PtS2 (platinum disulfide), ultrathin sheet, using the PtSe2 cell parameters by PET-OMAD-S (machine-learned potential) (remark: without LO-TO splitting) -> highest Γ-point phonon frequency 323 1/cm
NiSnO2Cl2, sheet, -0.75% uniaxial strain along a shortest lattice vector by LDA (remark: doubtful) -> 2D uniaxial stress σ (positive in tension) -0.876 N/m
YKO2 in P63/mmc, at 1.5 GPa by PET-OMAD-S+D3(BJ) (machine-learned potential) -> cell volume per atom 17.6 Å³/atom
PbSiCSn in P3m1, external pressure of 0.5 GPa by rev-vdW-DF2 (remark: doubtful) -> DOS within ~0.2 eV of E_F 0.310 states/eV per atom
ZrPdP2 in P4/nmm by SevenNet-0 (machine-learned potential) (remark: without LO-TO splitting) -> highest Γ-point phonon frequency 279 1/cm
B2 AlIr by r²SCAN+rVV10 -> cell volume per atom 13.3 Å³/atom
ordered Mg0.375Zn0.625O in Pm, Pm configuration, 42% heteroatomic pairs by PBE0 -> calculated band-gap energy 4.12 eV
Heusler MnCo2Si in Fm-3m by r2SCAN -> magnetic moment 1.25 μ_B/atom; vs experimental value: saturation moment per atom = 1.27 μB
MoW2Nb2 in Cm, +1.5% isotropic strain within the (001) plane by r2SCAN -> calculated band-gap energy 0.00 eV
GaMnCu2Se4 in I-4, +1.6% isotropic strain within the (001) plane by PW91 -> magnetic moment 0.50 μ_B/atom
WTaC2 in P4/mmm by PBE -> lowest ω_opt(Γ) (< 0 if imaginary) 112.4 1/cm
AlScGaInO6 in Cm, +1.5% isotropic strain within the (001) plane by PBE -> cell volume per atom 12.5 Å³/atom